Calculated properties

PBEsol on HSE06 geometries gives N on O's site next to N on O's site in α-Al2O3 (R-3c) (charge +1, spin 1/2, about C1 symmetry, nucleus: Al with 5 O at 1.84 to 1.99 Å and 1 N at 1.93 Å, 1.93 Å from the atom with the most spin) a net spin within the atom's Voronoi cell of 0.002 electrons.

DFT-r2SCAN predicts that an O atom (neighbours Zn at 1.99 Å (which has 4 O), In at 2.14 Å (5 O), In at 2.30 Å (5 O), In at 2.39 Å (4 O); 2.97 Å from the defect) at an O vacancy (charge 0; the missing O was bonded to 3 In and 1 Zn; nearest metals Zn at 1.5 Å, In at 2.0 Å, In at 2.4 Å, In at 2.7 Å and In at 3.4 Å) in amorphous In-Ga-Zn oxide (In:Ga:Zn = 3:1:2) (remark: such values missed their lab check; a learned potential made the glass; includes a lasting rearrangement of the glass) has a ¹⁷O QCC (C_Q) of 0.30 MHz and a ηQ of 0.84.